Simulation summary

crystal, symmetry, system, functional, remark, surface energy per unit area [J m⁻²]
SrN6, Fddd, "(010) surface, 14.4 Å film", DFT-LDA, doubtful: it includes the strain energy of another functional's geometry, 0.41
CoCu6Al, R-3m, "(11-20) face, 8.0 Å thick", r2SCAN meta-GGA, -, 1.65